{"formula": "pristine α-Al2O3(0001)", "case": "surface Al atom (bonded to 3 O, and to C of the adsorbate; 0.3 Å above the adsorbate-free surface's top heavy atom) beside the adsorbed product of the step CCTBA → CO* + C11H10Co2O5* (CCTBA dissociates at its Co-C bond), θ = 0.73 nm⁻²", "xc": "HSE06 ΔSCF on r²SCAN+rVV10 geometries", "remark": "its lab check passed, but had no case like this; the product may have lower forms", "E_B(Al 2p3/2) − E_B(substrate Al 2p3/2) [eV]": 0.08}
{"formula": "clean AlN(10-10)", "case": "surface Al atom (bonded to 3 N, and to F of the adsorbate; 0.1 Å below the adsorbate-free surface's top heavy atom) beside intact adsorbed octafluorocyclobutane, θ = 1.08 nm⁻²", "xc": "r²SCAN ΔSCF on r²SCAN+rVV10 geometries", "remark": "its lab check passed, but had no case like this", "E_B(Al 2p3/2) − E_B(substrate Al 2p3/2) [eV]": 0.90, "ΔBE_initial(Al 2p3/2) vs. substrate peak [eV]": 0.69, "final-state component of the Al 2p3/2 CLS (referenced to the substrate line) [eV]": 0.21}